- WV2SiGe5 (P1): vdW-DF3-opt1 calculated band gap 0.00 eV
- BaSr2Ca4 (P3m1), (11-20) surface, 10.0 Å film: DFT (PBEsol) work function 2.62 eV
- NiB4 (R-3m): vdW-DF3-opt2 calculated band gap 0.00 eV
- CsKCa2Bi2 (P4mm): DFT (PBEsol) shear modulus (Hill average) 8.03 GPa, Young's modulus (Hill average) 20.86 GPa, elastic constant C11 34.93 GPa, elastic constant C12 5.23 GPa, elastic constant C13 12.21 GPa, elastic constant C33 26.53 GPa